Task: estimate the DFT-LDA result for ordered Sn0.5Ge0.5 (P63mc) ((11-20) plane strained biaxially by +2.4%).
Answer: lowest zone-center optical phonon frequency (negative if imaginary) 38.98 cm⁻¹

Task: estimate the r²SCAN result for Nb3ZrN4 (C2/m) (fixed Hf3ZrN4 cell).
Answer: density of electronic states g(E) within roughly 0.2 eV on either side of the Fermi level 0.336 states/eV per atom

Task: estimate the MACE-MPA-0 (machine-learned potential) result for CoNi2Cu3Sn2 (Pm) (+1.5% uniaxial strain along [100]).
Answer: atomic volume 13.5 Å3/atom

Q: What does PET-OMat-S (machine-learned potential) give for Pb4S2SeTe (Cmmm) (uniaxial strain ∥ [010]: -2%)?
A: The strain energy E_s is 4.484 meV/atom and the axial stress under uniaxial loading (tensile positive) is -2.463 GPa.

Task: estimate the r2SCAN+rVV10 result for Co2Pd (I4/mmm).
Answer: atomic volume 12.2 Å3/atom

Task: estimate the MACE-MPA-0 (machine-learned potential) result for β-Sn3N4 (P63/m) (-0.75% uniaxial strain along [11-20]).
Answer: atomic volume 17.0 Å3/atom

Q: What does PET-MAD-S 1.6 (machine-learned potential) give for NiAs-type molybdenum mononitride?
A: The E_form is -0.29 eV per atom.
Measurements on MoN (phase not stated) find a formation enthalpy of -17 kcal/mol.

Task: estimate the MACE-MPA-0 (machine-learned potential) result for CdZn4Se5 (I-4m2) (-2% uniaxial strain along [001]).
Answer: strain energy E_s 1.114 meV/atom and axial stress under uniaxial loading (tensile positive) -0.691 GPa